DFT results

DFT (r2SCAN) run on Ba3ClInS4 (#140), neutral Ba monovacancy (V_Ba) (10-fold site), 36-atom simulation cell finished: net spin moment of the cell = 2 μB, largest spin moment on one atom = 0.125 μB
LAK run on Ga4V2Zr (#139) finished: calculated band gap = 0.00 eV
DFT (r2SCAN) run on CN4VZr4 (#1), neutral Zr monovacancy (v_Zr) (site 1 of 4), 30-atom simulation cell finished: mean outward shift of the defect site's first shell of neighbours = 0.115 Å, largest shift of a host atom = 0.130 Å
hybrid DFT (HSE06) run on Se2TeY2 (#71) finished: volume = 32.1 Å³/atom
DFT (r2SCAN) run on CaF2-type platinum dialuminide, Cr replacing Pt (Cr_Pt), substituted fraction x = 1/8 finished: lattice constant a = 5.937 Å, mean distance from the doped site to its 8 nearest neighbours = 2.676 Å, change in volume per atom = 1.649 %
hybrid DFT (HSE06) run on Ba2Pd4Sn3Sr (#115), neutral Sn monovacancy (V_Sn) (5-fold site), 30-atom cell, μi = μi(pure element) (remark: doubtful: it includes the strain energy of another functional's geometry) finished: formation energy = 2.21 eV
AM05 run on HfZr2TiN4 (C2/m), (010) surface, 7.9 Å film (remark: doubtful: it includes the strain energy of another functional's geometry) finished: surface energy = 3.00 J/m2
TASK run on AlGaSe4Sr(100) surface (#125), 11.5 Å thick finished: calculated smallest direct gap = 3.236 eV
DFT (PBEsol) run on CdGeO3 (cadmium metagermanate) (#167) finished: mean electron effective mass = 0.18 m_e
hybrid DFT (HSE06) run on Ag3CuHg2Sn2Te8 (#5) finished: calculated band gap = 0.29 eV
DFT (PBEsol) run on AlAuHfNi (#164), Zr replacing Hf (Zr_Hf), substituted fraction x = 1/8 finished: substitution energy = -0.10 eV
DFT (r2SCAN) run on Cu2Nb3(110) surface (#139), 4.6 Å thick finished: work function = 4.47 eV
DFT (PBEsol) run on AmCl3 (americium(III) chloride) (#176), (0001) facet, 6.2 Å thick finished: net magnetic moment = 1.50 μB/atom
hybrid DFT (HSE06) run on MgY2Rh (P4/mmm), In substituting for Mg, 1 in 8 finished: substitution energy = -1.11 eV
LAK run on H6K2NaRh (#164) finished: calculated widest gap near the Fermi level = 3.229 eV, calculated gap between filled and empty levels = 3.229 eV
TM run on Co2Ni2Pd(10-11) surface (#166), 4.4 Å thick (remark: doubtful: it includes the strain energy of another functional's geometry) finished: surface energy = 2.67 J/m2